Calculated properties

formula; case; theory; remark; result
Si0.5Ge0.5(100)-(2×1), with one H on each dimer atom; etch step (*Ge)(*Si)(*SiH)Ge(OH) + H2O(g) → (*Ge)(*SiH)Ge(OH)2 + *SiH (H2O breaking the Ge-Si back bond), at the Ge that starts bonded to O at 1.81, Si at 2.40, Si at 2.48 and Ge at 2.45 Å, whose 2.40 Å bond breaks, 1.22 nm² cell; transition-state theory on HSE06-D3(BJ)//r2SCAN+rVV10; "r2SCAN+rVV10 missed its lab check on barriers; one random arrangement of the alloy"; "common logarithm of the rate in s⁻¹ per empty site for crossing the barrier from the gas at 1 Torr and 25 °C -21.4; common logarithm of the rate in s⁻¹ per empty site for crossing the barrier from the gas at 1 Torr and 250 °C -11.5; common logarithm of the rate in s⁻¹ per empty site for crossing the barrier from the gas at 1 Torr and 600 °C -6.1; decadic logarithm of the barrier-crossing rate constant in s⁻¹ from the adsorbed state at 25 °C -18.6; decadic logarithm of the barrier-crossing rate constant in s⁻¹ from the adsorbed state at 250 °C -5.8; decadic logarithm of the barrier-crossing rate constant in s⁻¹ from the adsorbed state at 600 °C 0.9"
bare Ir(111) surface; "reaction NH2* → NH* + H* (ligand's decomposition on a metal; following NH3 → NH2* + H), 1.02 nm² simulation cell"; transition-state theory on r2SCAN+rVV10; not checked against measurements; "log10(k/s⁻¹) at 100 °C 0.7; log10(k/s⁻¹) at 200 °C 3.4; log10(k/s⁻¹) at 300 °C 5.1; log10(k/s⁻¹) at 400 °C 6.4"